First-principles data

[SG4] BaSr5Si2O10 (Fmm2) (remark: doubtful: it includes the strain energy of another functional's geometry): mixing energy relative to Ba3SiO5 and Sr3SiO5 in the I4/mcm structure = 18.69 meV/atom
[DFT (LDA)] Ba2SrSiO5 (I4/mcm) (remark: doubtful: it includes the strain energy of another functional's geometry): mixing energy relative to Ba3SiO5 and Sr3SiO5 in the I4/mcm structure = 63.77 meV/atom